4H-SiC(000-1), with one H on each top C atom, after replacing 1.0 H per nm² by Br, 0.98 nm² cell
functional: r2SCAN+rVV10
remark: from a provisional projection; on the hexagonally stacked one of this polytype's two terraces
mean ICOHP per Br–C bond, added Br with 1 C neighbours: -5.68 eV
ICOBI_avg (Br–C) for added Br with 1 Br–C bonds: 0.90